DFT results

Calculations on TaAu8 (Immm) (no spin) with DFT-r2SCAN yield a ΔH$_{f}$ of 0.02 eV/atom.
Calculations on ZnSbO$_{2}$Cl (P2$_{1}$/m) with r²SCAN+rVV10 yield a ΔH$_{f}$ of -1.49 eV/atom.
Calculations on the lead magnesium tin telluride Pb$_{24}$MgSn$_{8}$Te$_{32}$ (Cm) (non-spin-polarized) with r²SCAN+rVV10 yield a ΔH$_{f}$ of -0.42 eV/atom.
Calculations on 1T-TiSe$_{2}$ with optB88-vdW yield a ΔH$_{f}$ of -1.17 eV/atom.
With r²SCAN+U, we obtain for the titanium vanadium oxide Ti$_{2}$VO$_{4}$ (P$\bar{1}$) a ΔH$_{f}$ of -2.73 eV/atom.
Calculations on LiHC$_{2}$O$_{2}$ (P$\bar{1}$) with r²SCAN+rVV10 yield a ΔH$_{f}$ of -1.13 eV/atom.
With r²SCAN+rVV10, we obtain for PtSb15Si16Te48 (P1) a ΔH$_{f}$ of -0.13 eV/atom.
Calculations on Hf6Zr3N (Cmc21) with r²SCAN+rVV10 yield a ΔH$_{f}$ of -0.43 eV/atom.
With DFT-r2SCAN, we obtain for the palladium telluride Pd$_{7}$Te$_{3}$ (C2/m) a ΔH$_{f}$ of -0.21 eV/atom.
Calculations on intermetallic DyZrPd$_{6}$ (Fm$\bar{3}$m) with DFT-r2SCAN yield a ΔH$_{f}$ of -0.90 eV/atom.
With r²SCANh, we obtain for Zn15PdO16 (Cm) a ΔH$_{f}$ of -1.54 eV/atom.
With DFT-r2SCAN, we obtain for intermetallic Th$_{2}$Au$_{2}$In (P4/mbm) a ΔH$_{f}$ of -0.72 eV/atom.
Calculations on ZrMn$_{7}$Li$_{16}$Te$_{8}$O$_{48}$ (R3) with r²SCAN+U yield a ΔH$_{f}$ of -1.82 eV/atom.
Calculations on the indium chromium oxide In$_{3}$CrO$_{6}$ (Ia$\bar{3}$) with DFT-r2SCAN yield a ΔH$_{f}$ of -1.96 eV/atom.
Calculations on MoCdTeO$_{6}$ (P$\bar{4}$2$_{1}$m) with r²SCAN+rVV10 yield a ΔH$_{f}$ of -1.68 eV/atom.
With r²SCAN+rVV10, we obtain for BaPdGe2 (Pmmn) a ΔH$_{f}$ of -0.68 eV/atom.
Calculations on intermetallic Ti$_{3}$Rh$_{2}$Cd$_{3}$ (P$\bar{6}$2m) with DFT-r2SCAN yield a ΔH$_{f}$ of -0.43 eV/atom.
With DFT-r2SCAN, we obtain for intermetallic HoNiAl (P$\bar{6}$2m) a ΔH$_{f}$ of -0.63 eV/atom.
Calculations on the calcium indium phosphide CaIn$_{2}$P$_{2}$ (P6$_{3}$/mmc) with DFT-HSE06 yield a ΔH$_{f}$ of -0.71 eV/atom.
With r²SCAN+rVV10, we obtain for the zirconium indium nitride Zr$_{3}$InN (Cmcm) a ΔH$_{f}$ of -1.10 eV/atom.
Calculations on the barium oxide BaO$_{3}$ (Aea2) with DFT-HSE06 yield a ΔH$_{f}$ of -1.35 eV/atom.
With DFT-r2SCAN, we obtain for the tantalum chromium carbide Ta$_{2}$Cr$_{2}$C$_{3}$ (R$\bar{3}$m) (non-spin-polarized) a ΔH$_{f}$ of -0.28 eV/atom.
Calculations on Cs$_{2}$SeS (Imm2) with r²SCAN+rVV10 yield a ΔH$_{f}$ of -1.13 eV/atom.
With DFT-HSE06, we obtain for the lutetium manganese oxide Lu$_{2}$Mn$_{2}$O$_{7}$ (Fd$\bar{3}$m) a ΔH$_{f}$ of -2.64 eV/atom.
Calculations on AgZr4N2 (Cmcm) with DFT-r2SCAN yield a ΔH$_{f}$ of -1.16 eV/atom.
With DFT-r2SCAN, we obtain for the manganese ruthenium silicide Mn$_{2}$RuSi (F$\bar{4}$3m) a ΔH$_{f}$ of -0.37 eV/atom.
With DFT-r2SCAN, we obtain for intermetallic MoNi$_{5}$ (C2/m) a ΔH$_{f}$ of 0.00 eV/atom.
With r²SCAN+rVV10, we obtain for GaGeSe (R$\bar{3}$m) a ΔH$_{f}$ of -0.44 eV/atom.
Calculations on antiperovskite SnCa$_{3}$O with r²SCANh yield a ΔH$_{f}$ of -1.81 eV/atom.
Calculations on ZrTa3C4 (Cmmm) with DFT-r2SCAN yield a ΔH$_{f}$ of -0.79 eV/atom.
With r²SCAN+rVV10, we obtain for Ca2Zn6Al (P-3m1) a ΔH$_{f}$ of -0.25 eV/atom.
Calculations on the gadolinium nickel aluminum boride GdNi$_{3}$AlB (P6/mmm) with DFT-r2SCAN yield a ΔH$_{f}$ of -0.56 eV/atom.